At the rev-vdW-DF2 level, Al(C₂H₅)₃Br(ads) → Al(C₂H₅)₃(ads) + Br(ads) on Al₃Sc(111) with mixed Al/Sc termination (remark: this method missed its lab check; no saddle was found on the path) shows an activation energy along the proposed path, from the adsorbed reactant of 0.02 eV. At the r2SCAN+rVV10//rev-vdW-DF2 level, AlHF(ads) → AlF(ads) + H(ads) on Al-terminated γ-TiAl(110) (remark: the same calculation in rev-vdW-DF2 missed its lab check; no saddle was found on the path; the slab's lower magnetic state isn't used) shows an activation energy along the proposed path, from the adsorbed reactant of 0.21 eV. At the optB88-vdW//rev-vdW-DF2 level, the reaction Cu(CH3N(CH3)CH2C(CH3)O)(dmap)* → Cu(dmap)* + CH3N(CH3)CH2C(CH3)O* on Cu(111) (dmap: 1-dimethylamino-2-propoxide) (remark: the same calculation in rev-vdW-DF2 missed its lab check; no saddle was found on the path; the top lies below the separated reactants or products) shows an activation energy along the proposed path, from the adsorbed reactant of 0.12 eV. At the optB88-vdW//rev-vdW-DF2 level, the reaction TiF* → Ti* + F* on Si-terminated C54-TiSi2(111) precovered with 8.8 Si per nm² (1.36 nm² surface supercell) (remark: the same calculation in rev-vdW-DF2 missed its lab check on clean surfaces' barriers; the surface itself rearranges; no saddle was found on the path) shows an activation energy along the proposed path, from the adsorbed reactant of 0.92 eV, an E_max(proposed path) − E(separately adsorbed products) of 0.17 eV and a shift in the gas-referenced energy maximum of the proposed path relative to the clean surface of -0.20 eV.